DFT results

Task: estimate the DFT-HSE06 result for CaGeO₃ perovskite(001) surface in Pnma (7.9 Å thick film).
Answer: electron affinity χ 4.0 eV